HSE06 predicts that a pair made of a magnesium-on-zinc substitution and a missing zinc atom (Mg_Zn–v_Zn) in ZnO (zinc monoxide) (charge -1, spin 1/2, about Cs symmetry, nucleus: Zn with 4 O at 1.96 to 1.99 Å, 4.81 Å from the atom with the most spin, mean of 2 alike) (remark: the isotropic part lacks core polarization) has an isotropic ⁶⁷Zn hyperfine coupling a of -1.45 MHz and an axial ⁶⁷Zn hyperfine coupling b (A∥ = a + 2b) of 0.30 MHz.

r2SCAN+rVV10 predicts that the band of the Sn-H stretch of SnH bonded to three Si (one mode per cell) at the reacting site before the step Cl* + H* → HCl(g) (at neighbouring atoms of two dimers in one row (Si-Cl and Sn-H)) on otherwise bare Si(001)-2×1 (cell covering 2.4 square nanometres) has a mean length of the stretching bonds of 1.718 Å and a Cartesian force constant between the bond's two atoms (along the bond) of 12.3 eV/Å².

r2SCAN with spin–orbit coupling gives Lu3Cu4Ge4 in Immm (r2SCAN-relaxed structure, a < b < c) a ballistic conductance per area (across the (001) plane) of 0.189 ×10¹⁵ S/m², a ballistic conductance per area (across the (100) plane) of 0.298 ×10¹⁵ S/m², a ballistic conductance per area (across the (010) plane) of 0.227 ×10¹⁵ S/m², a ballistic conductance per area (across the (110) plane) of 0.295 ×10¹⁵ S/m², a ballistic conductance per area (across the (101) plane) of 0.294 ×10¹⁵ S/m² and a ballistic conductance per area (across the (011) plane) of 0.230 ×10¹⁵ S/m².

HSE06 predicts that near-interface V_N, Si3N4 on the polar faces of GaN (d = 1.4 Å from interface 1 into GaN, (0001) Ga-face of GaN abutting Si3N4, NN: 4 Ga) (remark: one site in one model; a metastable level; this method missed its lab check) has a vertical level above valence band of GaN (charge +3 to +2) of 1.60 eV, a relaxation energy after the vertical transition (charge +3 to +2) of 1.07 eV and a mass-weighted displacement ΔQ between the charge states (+3/+2) of 4.3 amu^½ Å.

RPBE//rev-vdW-DF2 predicts that CHOH(ads) → CH(ads) + OH(ads) on Ru(10-11) (remark: not checked against measurements) has a reaction energy (each species adsorbed separately) of -1.56 eV.

r2SCAN+rVV10 gives P42/nmc tetragonal HfO2, Sr on 9.38% of cation sites, compensating O vacancies on 4.69% of O sites (relaxed lattice parameters and positions (zero stress), one Hf29Sr3O61 SQS, no configurational averaging) (remark: not checked against measurements; the tetragonal cell is distorted, and is tetragonal only on average) a shortest edge of the pseudocubic cell of 5.101 Å, a middle edge of the pseudocubic cell of 5.125 Å and a longest edge of the pseudocubic cell of 5.152 Å.

HSE06+rVV10 on r2SCAN+rVV10 geometries gives single Sn atom on suspended single-layer GaS with one V_S in the top face (remark: not checked against measurements; from below, a trap on the path costs more to leave; assumes that the spin changes freely) a barrier to pass through the sheet from where it lands (from above) of 2.63 eV and a barrier to pass through the sheet from where it lands (from below) of 1.18 eV.

RPBE ΔSCF on r2SCAN+rVV10 geometries gives a Si atom (in SiH; bonded to H, and to 3 Rh of the surface) of reacted SiH4 (split into SiH (on Rh) and 3 × H (on Rh)) on adsorbate-free Rh (111) facet (adsorbed at an areal density of 1.01/nm²) (remark: not checked against measurements; other products may be lower) a core-level Si 2p3/2 binding-energy shift (relative to Si bonded to 4 H in gaseous SiH4, after adding the adsorbate-free surface's work function) of -2.96 eV.

LAK on r2SCAN geometries gives an O atom (bonded to 1 In and 3 Zn; 3.07 Å from the defect) at an O vacancy holding one H (charge -1; as H on metal; the missing O was bonded to 2 Ga and 1 Zn; nearest metals Zn at 1.9 Å, Ga at 2.0 Å, Ga at 2.7 Å, Ga at 3.2 Å and In at 3.4 Å) in a-In–Ga–Zn–O with cation ratio In:Ga:Zn = 1:3:2 (remark: such values missed their lab check; a learned potential made the glass; metals trap two of the electrons, and in HSE06 such forms are almost never as stable as charge +1) a quadrupole coupling C_Q of ¹⁷O of 1.85 MHz.

scalar-relativistic r2SCAN gives an isolated Fe⁰–Pd⁰ atom pair (lowest-energy state found, zero impact parameter, as a function of c.m. collision energy) (remark: not checked against measurements) a distance of closest approach (at 1000 eV) of 0.603 Å and a distance of closest approach (at 3000 eV) of 0.4268 Å.

PBEsol predicts that an In monomer on Ta(110) (no reaction with the surface) (remark: the same calculation in r2SCAN+rVV10 missed its lab check) has a binding energy against the free atom (positive if bound) of 3.09 eV.

scalar-relativistic PBE0 gives an isolated pair of neutral Ca and Tc atoms (lowest electronic state found, classical scattering by the repulsive part of the potential, by centre-of-mass energy) (remark: not checked against measurements) a momentum-transfer cross section (at 100 eV) of 3.84 Å², a momentum-transfer cross section (at 300 eV) of 2.41 Å², a momentum-transfer cross section (at 1000 eV) of 1.31 Å² and a momentum-transfer cross section (at 3000 eV) of 0.646 Å².

rev-vdW-DF2 gives CH2N_ad → HCN_ad + H_ad on IrSi (011) (Si-terminated, axes b < a < c) (remark: this method missed its lab check) an activation barrier from the adsorbed reactant of 1.07 eV.

PBE0-D3(BJ)//ωB97X-D3(BJ) predicts that gaseous NMe2 (name: dimethylaminyl radical) (remark: not checked against measurements) has a vertical ionization energy of 9.43 eV, a vertical electron affinity of 0.18 eV and an anion vertical detachment energy of 0.44 eV.

HSE06 gives a substitutional nitrogen impurity (N_O) in amorphous In-Ga-Zn-O of composition In:Ga:Zn = 10:1:1 (O site with Ga–O = 1.87 Å and In–O = 2.19, 2.31 Å before defect formation) (remark: a learned potential made the glass; not checked against measurements, and a related check on crystals missed; one site in one model) a reaction energy of filling the O vacancy (negative if favourable) (from ½N2, charge 0 when empty and -1 when filled, Fermi level at the conduction band minimum) of 0.49 eV and a reaction energy of filling the O vacancy (negative if favourable) (from ½N2, charge +2 when empty and -1 when filled, Fermi level at the conduction band minimum) of 1.42 eV.

LAK on r2SCAN geometries gives an O atom (bonded to 3 In and 1 Ga; 2.75 Å from the defect) at an O vacancy holding one H (charge +1; as H on metal; the missing O was bonded to 1 In and 2 Ga; nearest metals Ga at 1.8 Å, In at 2.0 Å, Ga at 2.7 Å, Zn at 3.2 Å and In at 3.3 Å) in amorphous In-Ga-Zn oxide (In:Ga:Zn = 2:1:1) (remark: such values missed their lab check; a learned potential made the glass) a quadrupole coupling C_Q of ¹⁷O of -1.79 MHz.

B2GP-PLYP-D3(BJ)//ωB97X-D3(BJ) predicts that the gas-phase dissociative electron attachment e⁻ + Ta(OEt)3 → Ta(OEt)2 + OEt⁻ (remark: not checked against measurements; a ground state's spin is unsure) has a thermochemical threshold energy at 0 K of 3.30 eV.

optB88-vdW predicts that WSe2 (tungsten(IV) selenide) in P6_3/mmc (polytype 2H, tensile axis [0001], other σij = 0) has a true tensile stress (at 12.5% tensile strain) of 1.73 GPa and a true tensile stress (at 15% tensile strain) of 1.69 GPa.

r2SCAN+rVV10//rev-vdW-DF2 gives breakdown of CHCC already adsorbed on Al/Ni-terminated NiAl(110) into CH* and C2* (remark: not checked against measurements) a reaction energy (each species adsorbed separately) of 0.04 eV.

HSE06 gives a pair made of a nitrogen-on-oxygen substitution and a nitrogen-on-oxygen substitution (N_O–N_O) in baddeleyite-type hafnium(IV) oxide (charge +2, spin 1, on the O site with 3 Hf at a mean 2.08 Å and the O site with 3 Hf at a mean 2.08 Å, about C1 symmetry, nucleus: N with 1 N at 1.27 Å and 3 Hf at 2.26 to 2.35 Å, part of the defect, 1.27 Å from the atom with the most spin) a principal ¹⁴N hyperfine value (smallest in size) of -9.65 MHz, a principal ¹⁴N hyperfine value (middle in size) of 12.3 MHz, a principal ¹⁴N hyperfine value (largest in size) of 27.3 MHz and a core-polarization part of the isotropic ¹⁴N hyperfine coupling of -18.9 MHz.

RPBE//rev-vdW-DF2 gives atomic H adsorbed on Ni/Si-terminated NiSi(111) precovered with 1.9 acac per nm² (1.54 nm² cell, acac: acetylacetonate) (remark: the same calculation in rev-vdW-DF2 missed its lab check on clean surfaces; the clean surface's cell may differ in width) a change in adsorption energy from the clean surface (positive if weaker) of 0.03 eV.

r2SCAN gives InP (F-43m) at a substitutional Mg doping level of 7.3×10²⁰ cm⁻³ (In-site dopant fraction x = 3.7%) (neutral dopants in a periodic supercell, lattice constants fixed at the undoped r2SCAN+rVV10 values, without SOC) (remark: not checked against measurements) a band velocity relative to the undoped band's (corrected for the array's band folding, at the Fermi surface) of 0.96, a spectral weight kept by the unfolded band (at the Fermi surface) of 98 %, a share of the band on Mg (at the Fermi surface) of 0.4 % and a share of the band on the replaced atom before doping (at the Fermi surface) of 1.0 %.

r2SCAN with spin–orbit coupling gives YAuSn in P63mc (r2SCAN structure) a ballistic conductance per area (across the (0001) plane) of 0.0449 ×10¹⁵ S/m², a ballistic conductance per area (across the (10-10) plane) of 0.0662 ×10¹⁵ S/m², a ballistic conductance per area (across the (11-20) plane) of 0.0684 ×10¹⁵ S/m² and a ballistic conductance per area (across the (10-11) plane) of 0.0632 ×10¹⁵ S/m².

r2SCAN predicts that a free-standing 0.69 nm thick (100) film of TaAs in I41md (4 atomic layers, 300 K, current along [010], by projection on atomic spheres) (remark: very sensitive to the Fermi level) has a share of the ballistic conductance (layer 1 from the top, Ta/As) of 30.1 % and a share of the ballistic conductance (layer 2 from the top, Ta/As) of 19.9 %.